First-principles data

At the DFT-r2SCAN level, YZn2Ga (Amm2) shows a volume of 18.2 Å³/atom.
According to r2SCAN+D3(BJ)-ATM, Al1 O3 Y1 (R3̄) has a formation energy of -3.49 eV/atom. Experimentally, Al1 O3 Y1 (perovskite, Pnma) has a formation enthalpy of -1813.4 kJ/mol (298 K).
According to DFT-PBEsol, Ba3 Ca1 Mg2 (P4/mmm) has a lowest optical phonon at the zone centre (negative if imaginary) of 45.60 cm⁻¹, a resistivity from phonons at 300 K (in the basal plane) of 49.76 μΩ cm, a resistivity from phonons at 300 K (along c) of 102.7 μΩ cm, an electron-phonon coupling constant λ of 0.318 and an electrons' mean free path at 300 K of 4.660 nm.
According to DFT (LDA), NbO2 (R3m) has a density of states within about 0.2 eV of the Fermi level of 0.763 states/eV per atom and a mean Fermi velocity of 2.285 10⁵ m/s.
At the DFT-r2SCAN level, cubic perovskite BaCrO3 (Pm-3m) (remark: not the ground state) shows a volume of 12.0 Å³/atom.
According to DFT-r2SCAN, KTlI2 (R3m) has a lattice constant a of 4.874 Å, a lattice constant c of 26.05 Å, a density of 4.623 g/cm³, a mean distance to the nearest neighbour of 3.541 Å, a shortest distance from Tl to its first shell of neighbours of 3.530 Å and a longest distance from Tl to its first shell of neighbours of 3.543 Å.
At the SevenNet-0 (machine-learned potential) level, Hf1 O3 Sn1 (R3m) shows a shear modulus (Hill average) of 43.21 GPa, a Young's modulus (Hill average) of 113.8 GPa, a highest zone-centre vibration of the computed cell of 742.5 cm⁻¹, a Poisson's ratio (Hill average) of 0.317, a longitudinal speed of sound in a polycrystal of 4.538 km/s and a transverse speed of sound in a polycrystal of 2.349 km/s.
According to r2SCAN+D3(BJ), HfPt3S8 (P-3m1) (-1.5% biaxial strain in the (0001) plane) has a strain normal to the (0001) plane of 2.210 %.
At the evGW@r2SCAN level, Ba4 Se1 Te3 (Pm3̄m) shows a calculated band gap of 3.17 eV.
According to DFT-PBEsol, Ag3AuTeSe (R3) (+1.6% biaxial strain in the (0001) plane, other dimensions held) has a lowest optical phonon at the zone centre (negative if imaginary) of 46.25 cm⁻¹.
At the AM05 level, C1 Ge5 Si2 (Cmm2) (under 4 GPa) shows a volume of 18.2 Å³/atom.
At the PET-OMat-S (machine-learned potential) level, Mg1 S2 Se1 Zn2 (P3m1) (+1% biaxial strain parallel to (0001), zero out-of-plane strain) shows an energy relative to the unstrained cell of 1.923 meV/atom and a mean in-plane stress, positive in tension of 1.349 GPa.
According to HSE06+D3(BJ), MgBiSbF12 (P1) (+1.5% biaxial strain in the (001) plane) (remark: without LO-TO splitting) has a highest zone-center phonon frequency of 707 cm-1.
At the WC level, Mg1 S2 Te1 Zn2 (Imm2) (uniaxial [100] strain of -0.8%) shows a calculated band gap of 0.95 eV.
According to DFT-r2SCAN, C5 Nb2 Ti1 W2 (P3m1) has a formation energy of -0.25 eV/atom.
At the MS0 level, Se6 Sn2 Te1 (P3̄1m) shows a hole mass (harmonic mean over directions) of 1.017 m_e.
At the TASK level, B7 N4 P3 (I4̄m2) shows a calculated band gap of 1.06 eV.
At the evGW@r2SCAN level, rock-salt CdS (Fm-3m) (+2% biaxial strain in the (001) plane, other dimensions held) shows a calculated smallest direct gap of 2.598 eV. Experiment gives unstrained CdS (hexagonal, P63mc) a band gap of 2.42 eV.
At the SevenNet-l3i5 (machine-learned potential) level, Mo1 Ni1 Ti1 (Fmmm) (remark: doubtful: it relaxed to a cell whose proportions differ from the given one's by over 8%; without LO-TO splitting) shows a highest zone-center phonon frequency of 337 cm-1.
According to r2SCAN+SOC, Ca1 Lu2 N1 Sb1 (P4/mmm) (in the CaLa₂SbN lattice) has a calculated band gap of 0.00 eV.
According to DFT-HSE06, Cd2Zr3O8 (C2/m) has a volume of 14.2 Å³/atom.
At the DFT-HSE06 level, CuAuSn (R-3m) shows a calculated band gap of 0.00 eV.
At the DFT-HSE06 level, K2BaW2O8 (R-3m) shows a density of 5.094 g/cm³, a mean distance to the nearest neighbour of 1.986 Å, a lattice constant a of 6.134 Å, a lattice constant c of 21.35 Å and a mean distance from W to its 4 nearest neighbours of 1.773 Å.
At the WC level, B1 In2 Ir2 (Immm) shows a calculated band gap of 0.00 eV.